1. fluorinated α-Al2O3(0001), with 10.2 F per nm², ligand transfer F* + SiCl3(CH3) → Cl* + SiFCl2(CH3), which hands Cl to a top Al atom (originally bonded to 2 O and 2 F), 1.37 nm² cell: transition-state theory on ωB97M-V//r2SCAN+rVV10 (remark: r2SCAN+rVV10 missed its lab check on barriers; the barrier may be largely the molecule's release from another site; the starting site has a lower form) log10 of the rate per vacant site in s⁻¹ for barrier crossing from the gas phase, 1 Torr and 150 °C -0.8, log10 of the rate per vacant site in s⁻¹ for barrier crossing from the gas phase, 1 Torr and 250 °C -0.5, log10 of the rate per vacant site in s⁻¹ for barrier crossing from the gas phase, 1 Torr and 350 °C -0.3, log10 k (k in s⁻¹) at 150 °C, starting from the adsorbed state 5.2, log10 k (k in s⁻¹) at 250 °C, starting from the adsorbed state 6.5, log10 k (k in s⁻¹) at 350 °C, starting from the adsorbed state 7.4
2. α-cristobalite SiO2(101) with 4.9 single silanols per nm², reaction O-Ge(OEt)3* + NH3 → O-Ge(NH2)(OEt)2* + EtOH (co-reactant's ligand exchange; following O-H* + Ge(OEt)4 → O-Ge(OEt)3* + EtOH; the grafted Ge is bonded to one O of the surface), 1.63 nm² cell: transition-state theory on HSE06-D3(BJ)//r2SCAN+rVV10 (remark: r2SCAN+rVV10 missed its lab check on barriers; a higher saddle may lie on the way; the products lie above the transition state) base-10 logarithm of the forward reaction rate (s⁻¹ per vacant site) for the gaseous reactant at 1 Torr and 100 °C -1.3, base-10 logarithm of the forward reaction rate (s⁻¹ per vacant site) for the gaseous reactant at 1 Torr and 200 °C -0.9, base-10 logarithm of the forward reaction rate (s⁻¹ per vacant site) for the gaseous reactant at 1 Torr and 300 °C -0.6, base-10 logarithm of the forward reaction rate (s⁻¹ per vacant site) for the gaseous reactant at 1 Torr and 400 °C -0.4, log10 k for the surface reaction of the adsorbed reactant (k in s⁻¹, 100 °C) 0.3, log10 k for the surface reaction of the adsorbed reactant (k in s⁻¹, 200 °C) 2.6
3. β-Si$_{3}$N$_{4}$(0001) surface with 6.0 NH$_{2}$/nm² and 6.0 NH/nm², reaction N-SiH2(SiH3)* + NH3 → N-SiH2(NH2)* + SiH4 (co-reactant's ligand exchange; following N-H* + Si3H8 → N-SiH2(SiH3)* + SiH4; the grafted Si is bonded to one NH of the surface), slab area 1.50 nm² per cell: transition-state theory on HSE06-D3(BJ)//r2SCAN+rVV10 with a ωB97M-V cluster correction (remark: r2SCAN+rVV10 missed its lab check on barriers) base-10 logarithm of the forward reaction rate (s⁻¹ per vacant site) for the gaseous reactant at 1 Torr and 100 °C -11.2, base-10 logarithm of the forward reaction rate (s⁻¹ per vacant site) for the gaseous reactant at 1 Torr and 200 °C -8.7, base-10 logarithm of the forward reaction rate (s⁻¹ per vacant site) for the gaseous reactant at 1 Torr and 300 °C -7.0, base-10 logarithm of the forward reaction rate (s⁻¹ per vacant site) for the gaseous reactant at 1 Torr and 400 °C -5.8, log10 k for the surface reaction of the adsorbed reactant (k in s⁻¹, 100 °C) -4.5, log10 k for the surface reaction of the adsorbed reactant (k in s⁻¹, 200 °C) -1.1
4. β-phase ZrF$_{4}$(100), ligand transfer F* + TiCl4 → Cl* + TiFCl3, which hands Cl to a top Zr atom (originally bonded to 6 F; already with 2 Cl in place of as many F), 1.54 nm^2 surface supercell: transition-state theory on rev-vdW-DF2//r2SCAN+rVV10 (remark: r2SCAN+rVV10 missed its lab check on barriers; a higher saddle may lie on the way; other bonds change too; the barrier may be largely the molecule's release from another site; the products lie above the transition state; the saddle may be that of another motion) log10 of the rate per vacant site in s⁻¹ for barrier crossing from the gas phase, 1 Torr and 150 °C 0.1, log10 of the rate per vacant site in s⁻¹ for barrier crossing from the gas phase, 1 Torr and 250 °C 0.1, log10 of the rate per vacant site in s⁻¹ for barrier crossing from the gas phase, 1 Torr and 350 °C 0.0, log10 k (k in s⁻¹) at 150 °C, starting from the adsorbed state 7.6, log10 k (k in s⁻¹) at 250 °C, starting from the adsorbed state 8.5, log10 k (k in s⁻¹) at 350 °C, starting from the adsorbed state 9.1
5. otherwise H-passivated Si(001)-2×1 surface, reaction GeH3Cl(g) → GeH3* + Cl* (dissociative adsorption) at neighbouring atoms of two dimers in one row (bare Si and bare Si), periodic surface cell, 2.36 nm²: transition-state theory on RPBE//r2SCAN+rVV10 (remark: r2SCAN+rVV10 missed its lab check on barriers) log₁₀ of the rate of crossing the barrier from the gas, per free site, in s⁻¹, at p = 1 Torr and T = 400 °C -0.5, log₁₀ of the rate of crossing the barrier from the gas, per free site, in s⁻¹, at p = 1 Torr and T = 600 °C 0.1, log₁₀ of the rate of crossing the barrier from the gas, per free site, in s⁻¹, at p = 1 Torr and T = 800 °C 0.6, log₁₀ of the rate of crossing the barrier from the gas, per free site, in s⁻¹, at p = 1 Torr and T = 1000 °C 0.9
6. H-Ge(111) surface with each top Ge atom singly terminated, etch step (*Ge)GeHF2 + H2O(g) → *GeH + GeHF2(OH)(g) (H2O breaking the last Ge-Ge back bond), supercell cross-section 1.25 nm²: transition-state theory on r2SCAN+rVV10 (remark: this method missed its lab check on barriers) base-10 logarithm of the reaction rate in s⁻¹ per unoccupied site, starting from the gaseous reactant at 1 Torr and 25 °C -20.9, base-10 logarithm of the reaction rate in s⁻¹ per unoccupied site, starting from the gaseous reactant at 1 Torr and 250 °C -10.7, base-10 logarithm of the reaction rate in s⁻¹ per unoccupied site, starting from the gaseous reactant at 1 Torr and 600 °C -5.1, log₁₀ of the surface reaction rate constant k (s⁻¹) from the adsorbed state at 25 °C -16.5, log₁₀ of the surface reaction rate constant k (s⁻¹) from the adsorbed state at 250 °C -4.4, log₁₀ of the surface reaction rate constant k (s⁻¹) from the adsorbed state at 600 °C 2.1
7. (110) face of GaAs with no preadsorbed species, etch step CHF3(g) → CHF2 (on 1 As) + F (on 1 Ga) (CHF3 breaking its C-F bond), supercell cross-section 1.35 nm²: transition-state theory on rev-vdW-DF2//r2SCAN+rVV10 (remark: not checked against measurements) base-10 logarithm of the reaction rate in s⁻¹ per unoccupied site, starting from the gaseous reactant at 1 Torr and 25 °C -15.7, base-10 logarithm of the reaction rate in s⁻¹ per unoccupied site, starting from the gaseous reactant at 1 Torr and 250 °C -8.2, base-10 logarithm of the reaction rate in s⁻¹ per unoccupied site, starting from the gaseous reactant at 1 Torr and 600 °C -4.0, log₁₀ of the surface reaction rate constant k (s⁻¹) from the adsorbed state at 25 °C -8.7, log₁₀ of the surface reaction rate constant k (s⁻¹) from the adsorbed state at 250 °C -0.1
8. H-covered AlN(0001) surface, reaction GaCl(g) + H* → GaHCl* (insertion in a surface bond) at a surface Al atom, 3/4 ML H, 1.00 nm² supercell: transition-state theory on RPBE//r2SCAN+rVV10 (remark: not checked against measurements; a lower path may exist; other bonds change too) log₁₀ of the rate of crossing the barrier from the gas, per free site, in s⁻¹, at p = 1 Torr and T = 1100 °C -1.6, log₁₀ of the rate of crossing the barrier from the gas, per free site, in s⁻¹, at p = 1 Torr and T = 1350 °C -1.0, log₁₀ of the rate of crossing the barrier from the gas, per free site, in s⁻¹, at p = 1 Torr and T = 1600 °C -0.6
9. bare zinc-blende ZnS(110), etch step Br2(g) → Br (on 1 S) + Br (on 2 Zn) (Br2 breaking its Br-Br bond), 1.22 nm² cell: transition-state theory on rev-vdW-DF2//r2SCAN+rVV10 (remark: not checked against measurements; a lower path may exist) log10 of the rate per vacant site in s⁻¹ for barrier crossing from the gas phase, 1 Torr and 600 °C 4.0, log10 k (k in s⁻¹) at 25 °C, starting from the adsorbed state 5.6, log10 k (k in s⁻¹) at 250 °C, starting from the adsorbed state 8.7, log10 k (k in s⁻¹) at 600 °C, starting from the adsorbed state 10.3
10. F-terminated Si$_{0.5}$Ge$_{0.5}$(100)-(2×1) with one F per dimer atom, etch step (*Si)GeF3 + HF(g) → *SiH + GeF4(g) (HF breaking the last Ge-Si back bond; once the site has reacted with 2 F2), at the Ge that starts bonded to F at 1.70, F at 1.76, F at 1.76, F at 2.27 and Si at 2.37 Å, whose 2.37 Å bond breaks, 1.22 nm² cell: transition-state theory on HSE06-D3(BJ)//r2SCAN+rVV10 with a ωB97M-V cluster correction (remark: r2SCAN+rVV10 missed its lab check on barriers; one random arrangement of the alloy) base-10 logarithm of the reaction rate in s⁻¹ per unoccupied site, starting from the gaseous reactant at 1 Torr and 25 °C -28.0, base-10 logarithm of the reaction rate in s⁻¹ per unoccupied site, starting from the gaseous reactant at 1 Torr and 250 °C -14.9, base-10 logarithm of the reaction rate in s⁻¹ per unoccupied site, starting from the gaseous reactant at 1 Torr and 600 °C -7.8, log₁₀ of the surface reaction rate constant k (s⁻¹) from the adsorbed state at 25 °C -22.2, log₁₀ of the surface reaction rate constant k (s⁻¹) from the adsorbed state at 250 °C -7.4
11. F-covered monoclinic ZrO$_{2}$($\bar{1}$11), 18.0 F atoms/nm², ligand transfer F* + Ga(CH3)3 → CH3* + GaF(CH3)2, which hands CH3 to a top Zr atom (originally bonded to 5 F and 3 O), 1.33 nm^2 surface supercell: transition-state theory on rev-vdW-DF2//r2SCAN+rVV10 (remark: r2SCAN+rVV10 missed its lab check on barriers; a lower path may exist; the products lie above the transition state; the starting site has a lower form; the surface is metastable, as it has a lower form) log10 of the rate per vacant site in s⁻¹ for barrier crossing from the gas phase, 1 Torr and 150 °C -4.0, log10 of the rate per vacant site in s⁻¹ for barrier crossing from the gas phase, 1 Torr and 250 °C -3.4, log10 of the rate per vacant site in s⁻¹ for barrier crossing from the gas phase, 1 Torr and 350 °C -2.9, log10 k (k in s⁻¹) at 150 °C, starting from the adsorbed state 3.9, log10 k (k in s⁻¹) at 250 °C, starting from the adsorbed state 5.3, log10 k (k in s⁻¹) at 350 °C, starting from the adsorbed state 6.3
12. otherwise H-covered diamond(111), reaction H(g) + NH2* → NH* + H2(g) (abstraction by a radical) at a surface C atom, a neighbouring C bears H, 0.88 nm² cell: transition-state theory on HSE06-D3(BJ)//r2SCAN+rVV10 (remark: r2SCAN+rVV10 missed its lab check on barriers) log₁₀ of the rate of crossing the barrier from the gas, per free site, in s⁻¹, at p = 1 Torr and T = 700 °C 3.3, log₁₀ of the rate of crossing the barrier from the gas, per free site, in s⁻¹, at p = 1 Torr and T = 900 °C 3.6, log₁₀ of the rate of crossing the barrier from the gas, per free site, in s⁻¹, at p = 1 Torr and T = 1100 °C 3.9
13. otherwise H-terminated 4H-SiC(0001), reaction H(g) + SiH2Cl* → SiH2* + HCl(g) (abstraction by a radical) at a surface Si atom, neighbouring Si site occupied by H, cell area 0.98 nm²: transition-state theory on rev-vdW-DF2//r2SCAN+rVV10 (remark: r2SCAN+rVV10 missed its lab check on barriers) log₁₀ of the rate of crossing the barrier from the gas, per free site, in s⁻¹, at p = 1 Torr and T = 1100 °C 5.0, log₁₀ of the rate of crossing the barrier from the gas, per free site, in s⁻¹, at p = 1 Torr and T = 1350 °C 5.1, log₁₀ of the rate of crossing the barrier from the gas, per free site, in s⁻¹, at p = 1 Torr and T = 1600 °C 5.2
14. F-covered monoclinic HfO$_{2}$($\bar{1}$11), 18.3 F atoms/nm², ligand transfer F* + AlCl2(CH3) → Cl* + AlFCl(CH3), which hands Cl to a top Hf atom (originally bonded to 5 F and 3 O), 1.31 nm^2 surface supercell: transition-state theory on ωB97M-V//r2SCAN+rVV10 (remark: r2SCAN+rVV10 missed its lab check on barriers; a higher saddle may lie on the way; a lower path may exist; other bonds change too; the barrier may be largely the molecule's release from another site; the products lie above the transition state; the starting site has a lower form; the surface is metastable, as it has a lower form) log10 of the rate per vacant site in s⁻¹ for barrier crossing from the gas phase, 1 Torr and 350 °C -1.6, log10 k (k in s⁻¹) at 150 °C, starting from the adsorbed state -5.3, log10 k (k in s⁻¹) at 250 °C, starting from the adsorbed state -1.9, log10 k (k in s⁻¹) at 350 °C, starting from the adsorbed state 0.4